Calculated properties

Crystal & Space group & System & Method & Remark & Result \\
\hline
SiH$_3$OC(CF$_3$)(CHC(CF$_3$)(O))* → SiH$_2$OC(CF$_3$)(CHC(CF$_3$)(O))* + H* on Rh(100) & - & - & RPBE//rev-vdW-DF2 & it probably has a faster way to split; the saddle is mainly another motion than the bond's breaking & E$_{TS}$ − E$_{IS}$, with the adsorbed reactant as initial state 0.17 eV; saddle-point energy with respect to the gaseous reactant -0.23 eV \\
clean GaAs(110) & - & Cl atom (bonded to B; Cl-B 1.80 Å) of intact adsorbed BCl3, surface coverage 0.74 nm⁻² & r2SCAN ΔSCF on r2SCAN+rVV10 geometries & not checked against measurements & Cl 2p3/2 core-level shift (CLS) from the line of Cl bound to B in gas-phase BCl$_3$ -2.75 eV; initial-state term of ΔE$_B$(Cl 2p3/2) relative to Cl attached to B in BCl$_3$ gas -0.87 eV; final-state relaxation contribution to the Cl 2p3/2 chemical shift from chlorine bonded to boron in the free BCl$_3$ molecule -1.88 eV \\
wurtzite GaN & P6$_3$mc, #186 & complex formed by Ga-site Fe and Ga-site Zn, charge 0, spin 2, about C1 symmetry, nucleus: Ga with 4 N at 1.94 to 1.96 Å, 3.2 Å from the atom with the most spin & r2SCAN on HSE06 geometries & - & nuclear quadrupole coupling constant (NQCC) of gallium-69 7.76 MHz; N↑ − N↓ in the atom's Voronoi cell 0.017 electrons \\
reaction CH* → C* + H* on Si-terminated tetragonal WSi2(112) precovered with 4.8 F per nm² & - & simulation cell of 1.24 nm² in the surface plane & r2SCAN+rVV10//rev-vdW-DF2 & the same calculation in rev-vdW-DF2 missed its lab check on clean surfaces' barriers; the surface itself rearranges & E$_{TS}$ − E$_{IS}$, with the adsorbed reactant as initial state 1.89 eV; reverse reaction barrier with respect to separately adsorbed products 0.71 eV; difference in gas-referenced transition-state energy between the covered and clean surfaces (covered − clean) -0.04 eV \\
MoO$_2$F$_2$ adsorbed on Mo(110) with a precoverage of 10.7 CO nm⁻² & - & simulation cell of 1.12 nm² in the surface plane & rev-vdW-DF2 & - & net charge of the adsorbed species by Bader analysis -1.16 e; change in work function due to adsorption 0.12 eV; highest adsorbate normal-mode frequency (harmonic approximation) 673 cm^-1 \\
monoclinic ZrO$_2$ & P2$_1$/c, #14 & complex formed by Zr-site Ge and Zr-site Sc, charge state -1 & r2SCAN & such values missed their lab check & defect-induced change in the 1s binding energy of one oxygen atom 1.1 Å from the center of the defect (initial-state model, relative to the perfect crystal) -0.04 eV; defect-induced change in the 1s binding energy of one oxygen atom 2.1 Å from the center of the defect (initial-state model, relative to the perfect crystal) 0.08 eV; defect-induced change in the 1s binding energy of one oxygen atom 2.2 Å from the center of the defect (initial-state model, relative to the perfect crystal) -0.37 eV; defect-induced change in the 1s binding energy of one oxygen atom 2.4 Å from the center of the defect (initial-state model, relative to the perfect crystal) -0.31 eV; defect-induced change in the 1s binding energy of one oxygen atom 2.8 Å from the center of the defect (initial-state model, relative to the perfect crystal) -0.44 eV; defect-induced change in the 1s binding energy of one oxygen atom 2.9 Å from the center of the defect (initial-state model, relative to the perfect crystal) -0.20 eV \\
Ru(Me-amd)2(CO)2 adsorbed on Ru(0001) precovered with 23.9 B per nm² & - & 1.59 nm² cell, Me-amd: N,N'-dimethylacetamidinate & optB88-vdW//rev-vdW-DF2 & the same calculation in rev-vdW-DF2 missed its lab check on clean surfaces; the surface itself rearranges; the search may have missed a lower arrangement of the layer; the clean surface was searched harder than the layer; it binds differently on the clean surface & weakening of adsorption relative to the clean surface (positive if weaker) 1.68 eV \\
Ir(CH$_2$CHCH$_2$)$_3$* → Ir(CH$_2$CHCH$_2$)$_2$(CH$_2$CCH$_2$)* + H* on Ir(111) precovered with 7.4 O/nm² & - & simulation cell of 1.61 nm² in the surface plane & optB88-vdW//rev-vdW-DF2 & the same calculation in rev-vdW-DF2 missed its lab check on clean surfaces' barriers; the barrier may be far too high, as the path may not begin at the reactant's lowest pose; it binds differently on the clean surface & difference in gas-referenced transition-state energy between the covered and clean surfaces (covered − clean) 0.46 eV \\
fluorinated wurtzite ZnO(10$\bar{1}$0) slab, 11.9 F per nm² & - & F atom (bonded to 2 Zn of the surface; one of 3 alike) of reacted NF3 (split into NO (with O from the slab, with no bond to the surface) and 3 × F (on Zn)), surface coverage 0.75 nm⁻² & HSE06 ΔSCF on r2SCAN+rVV10 geometries & not checked against measurements; the surface is metastable, as it has a lower form; other products may be lower & F 1s core-level shift (CLS) from the line of F bound to N in gas-phase NF$_3$ -3.36 eV \\
a 2-atom Mn cluster on bare Si(100), with buckled dimers (p(2×2)) & - & unreacted with the surface & PBEsol & the same calculation in r2SCAN+rVV10 missed its lab check; may include a change of the surface itself; an atom lies within the surface & energy of the non-flat (heaped or upright) geometry referenced to the flat-lying geometry 0.54 eV \\
bare (100)-oriented copper surface & - & C atom (bonded to H and 2 C, and to Cu of the surface; one of 3 alike) of intact adsorbed pyridine, surface coverage 0.99 nm⁻² & RPBE ΔSCF on r2SCAN+rVV10 geometries & not checked against measurements & core-level C 1s binding-energy shift (relative to C bonded to H and 2 C in gaseous pyridine, a mean over 3 such atoms, after adding the adsorbate-free surface's work function) -2.06 eV \\
substrate-free SnO$_2$ film (tetragonal rutile, P42/mnm) with (110) orientation and 4 layers of cations & - & 2×1 slab model with a 43 Å² cross section, 4 HF added to each of its two faces & one-shot HSE06 on r2SCAN+rVV10 orbitals and geometries & not checked against measurements; some molecules are loosely bound and turn easily; sensitive to the arrangement of H; the k-mesh can miss a band edge & bulk-referenced electron affinity (average of the two surfaces) 6.89 eV \\
first transition state for Sc–N bond cleavage in Sc(OH)$_2$(H$_2$O)-NHSc(OH)$_2$(H$_2$O) (ScN cluster model) by HF in water & - & 3 further explicit waters, etchant at 1 mol/L, a path on which the metal first binds the new group; at this point: Sc-F forms & ωB97M-V/SMD//B3LYP-D4 & - & Wiberg bond order of the Sc–F bond being formed 0.12 \\
2H-phase MoSe$_2$ (P63/mmc) with 2.08% P-for-Se substitution (dopant concentration 6.7×10²⁰ cm⁻³) & - & neutral dopants periodically arranged in the layered bulk, cell fixed to the undoped r2SCAN+rVV10 one, spin-orbit interaction omitted & HSE06 on r2SCAN+rVV10 geometries & not checked against measurements; the sampled k-points may miss some valleys & ε$_v$ − ε$_F$ for the undoped host with a jellium background at matched hole concentration 0.320 eV \\
Ru(CO)$_4$* → Ru(CO)$_3$* + CO* on RuAl(100) with Al termination and a CH$_3$CH(CH$_2$)CH$_3$ precoverage of 1.9 per nm² & - & simulation cell of 1.07 nm² in the surface plane & optB88-vdW//rev-vdW-DF2 & the same calculation in rev-vdW-DF2 missed its lab check on clean surfaces' barriers; the top lies below the separated reactants or products & saddle-point energy with respect to the gaseous reactant -2.99 eV; difference in gas-referenced transition-state energy between the covered and clean surfaces (covered − clean) 0.08 eV \\
second intermediate in the aqueous cleavage of the Ge-Ge bond of Ge(OH)-Ge at a corner of a ten-atom cage cut from germanium and capped with H, as on a (111) face (a cluster model of germanium) by HF2⁻ & - & 3 further explicit waters, etchant at 1 mol/L, associative path; at this point: with the bond broken and a new group on the center & ωB97M-V/SMD//B3LYP-D4 & - & Ge-Ge Wiberg bond order (bond to the leaving group) 0.05; IAO partial charge of the central Ge 0.91 e; charge of the departing Ge atom in the intrinsic atomic orbital basis -0.31 e; Ge–F Wiberg index for the newly created bond 0.54 \\
interstitial Si near the interface of Si4O5N2 on Si(001) & - & 1.2 Å into the Si from interface 1, bonded to 1 N + 1 O + 1 Si at charge +2, bonded to 1 N + 3 Si at charge 0 & TASK & one site in one model; shallow levels aren't counted & stable charge state q for E$_F$ = E$_V$ (Si) 1 e; defect charge state with the Fermi level at the Si conduction band edge 0.00 e \\
MgF$_2$(110) surface & - & ligand transfer F* + SiHCl(CH3)2 → H* + SiFCl(CH3)2, which hands H to a top Mg atom (originally bonded to 5 F), lateral cell area of 1.58 nm² & HSE06-D3(BJ)//r2SCAN+rVV10 & r2SCAN+rVV10 missed its lab check on barriers; a lower path may exist; the barrier may be largely the molecule's release from another site & barrier height measured from the adsorbed state 1.64 eV; transition-state energy relative to the separated reactants 0.57 eV; backward barrier from an intermediate 0.06 eV \\
a-GaZnO (Ga:Zn = 1:1) & - & O atom (bonded to 3 Ga; 3.49 Å from the defect) at an O vacancy holding one H (charge -1; as H on metal; the missing O was bonded to 2 Ga and 1 Zn; nearest metals Ga at 1.2 Å, Ga at 1.8 Å, Zn at 2.1 Å, Ga at 3.4 Å and Ga at 3.7 Å) & LAK on r2SCAN geometries & such values missed their lab check; a learned potential made the glass; metals trap two of the electrons & ¹⁷O quadrupolar coupling constant C_Q 4.02 MHz \\
atomic I adsorbed on Co/Si-terminated CoSi(100) precovered with 1.9 (EtCp) per nm² & - & simulation cell of 1.56 nm² in the surface plane & r2SCAN+rVV10//rev-vdW-DF2 & the same calculation in rev-vdW-DF2 missed its lab check on clean surfaces; the slab's lower magnetic state isn't used & adsorption energy E$_{ads}$ (negative = bound) -2.92 eV \\
AlAs (F-43m) at a substitutional Te doping level of 6.8×10²⁰ cm⁻³ (As-site dopant fraction x = 3.12%) & - & periodic charge-neutral doping, pristine r2SCAN lattice constants, SOC not included & r2SCAN & not checked against measurements & number of conduction electrons per impurity atom 1 \\
wet-chemical oxidation of the Ge-H bond of GeH$_3$-H by H$_2$O$_2$ with added HCl in aqueous solution & - & 3 extra explicit H2O, preassociated etchant at 1 mol/L, concerted oxidation & r2SCAN-D4/SMD//B3LYP-D4 & this method missed its lab check; the change with temperature is unreliable; B3LYP-D4 and ωB97M-V disagree, so the saddle may be misplaced; ωB97M-V's barriers for Ge and SiGe are far above those from measured etch rates & log₁₀(k$_{TST}$/s⁻¹) per bond (80 °C, [preassociated etchant] = 1 M) 0.4 \\
bare alpha-Al$_2$O$_3$ (0001) & - & C atom (bonded to 3 H and N; one of 4 alike) of intact adsorbed SiMe2(NMe2)2, surface coverage 0.73 nm⁻² & r2SCAN ΔSCF on r2SCAN+rVV10 geometries & not checked against measurements; at best metastable, as a reacted form is lower & C 1s binding energy shift relative to C bonded to 3 H and one N in gas-phase SiMe2(NMe2)2 0.36 eV \\
a-InZnO (In:Zn = 5:1) & - & O atom (bonded to 2 In and 2 Zn; 3.75 Å from the defect) at an O vacancy holding one H (charge +1; as H on metal; the missing O was bonded to 3 In and 1 Zn; nearest metals In at 1.8 Å, In at 2.0 Å, Zn at 2.2 Å, In at 2.4 Å and In at 3.4 Å) & r2SCAN & such values missed their lab check; a learned potential made the glass; includes a lasting rearrangement of the glass & ¹⁷O quadrupolar coupling constant C_Q 1.98 MHz; η$_Q$ 0.74 \\